At the r2SCAN+U level, orthorhombic Pd3NiO4 (Fmmm) shows a calculated density of 7.56 g/cc and an electronic DOS g(E_F) of 0.061 per eV per atom.
According to rev-vdW-DF2, BiTaS2 (P63/mmc) has a calculated density of 8.93 g/cc, a formation energy ΔE_cp relative to the most competing phases of 136 meV per atom and an electronic DOS g(E_F) of 0.60 per eV per atom.
At the r²SCAN level, RuSi2 (Cmce) shows a calculated density of 6.25 g/cc, a formation energy ΔE_cp relative to the most competing phases of -47 meV per atom and an E_coh per atom of 5.78 eV atom⁻¹.
According to r²SCAN, tetragonal SnOs4Pa2Li (P4/mmm) has a calculated density of 15.53 g/cc, a formation energy ΔE_cp relative to the most competing phases of 349 meV per atom, an E_coh per atom of 6.26 eV atom⁻¹ and an electronic DOS g(E_F) of 0.508 per eV per atom.
At the HSE06+D3 level, rhombohedral ordered In0.5Ga0.5O (R3m) shows a calculated density of 6.49 g/cc and a formation energy ΔE_cp relative to the most competing phases of 280 meV per atom.
According to r²SCAN, tetragonal V2TiO6 (P4_2/mnm) has a calculated density of 4.54 g/cc, a formation energy ΔE_cp relative to the most competing phases of 38 meV per atom and an E_coh per atom of 6.28 eV atom⁻¹.
According to r²SCAN, trigonal HfCeGeO6 (P312) has a calculated density of 7.15 g/cc, a formation energy ΔE_cp relative to the most competing phases of 143 meV per atom and an E_coh per atom of 6.46 eV atom⁻¹.
According to r2SCAN+rVV10, triclinic SnCdCuGeSiAs5 (P1) has a calculated density of 5.43 g/cc, a formation energy ΔE_cp relative to the most competing phases of 17 meV per atom and an E_coh per atom of 3.41 eV atom⁻¹.
According to r²SCAN, orthorhombic Ti2MgO5 (Cmc2_1) has a calculated density of 3.67 g/cc, a formation energy ΔE_cp relative to the most competing phases of 23 meV per atom and an E_coh per atom of 6.41 eV atom⁻¹. In experiments on Ti2MgO5 (Cmcm), the density is 3.66 g/cm³ (theoretical full density).
At the r2SCAN+rVV10 level, orthorhombic NbRbSe3 (P2_12_12_1) shows a calculated density of 5.01 g/cc, a formation energy ΔE_cp relative to the most competing phases of 39 meV per atom and an E_coh per atom of 4.23 eV atom⁻¹.
At the r2SCAN+U level, monoclinic Mn2Nd2O7 (P2_1) shows a calculated density of 6.58 g/cc and a formation energy ΔE_cp relative to the most competing phases of -3 meV per atom.
At the r2SCAN+rVV10 level, orthorhombic TiCs2Te3 (Cmcm) shows a calculated density of 4.63 g/cc, a formation energy ΔE_cp relative to the most competing phases of -26 meV per atom and an E_coh per atom of 3.48 eV atom⁻¹.
According to r²SCAN, KReN2 (P63/mmc) has a calculated density of 8.80 g/cc, a formation energy ΔE_cp relative to the most competing phases of 77 meV per atom and an E_coh per atom of 4.80 eV atom⁻¹.
At the r²SCAN level, trigonal BeLuAsTe (P3m1) shows a calculated density of 7.10 g/cc, a formation energy ΔE_cp relative to the most competing phases of 137 meV per atom and an E_coh per atom of 4.26 eV atom⁻¹.
At the r²SCAN level, CuCrTe2 (P-3m1) shows a calculated density of 7.07 g/cc, a formation energy ΔE_cp relative to the most competing phases of 127 meV per atom, an E_coh per atom of 3.20 eV atom⁻¹ and an electronic DOS g(E_F) of 0.21 per eV per atom.
At the r2SCAN+U level, monoclinic CuNaO2 (P2_1/c) shows a calculated density of 4.49 g/cc and a formation energy ΔE_cp relative to the most competing phases of -59 meV per atom.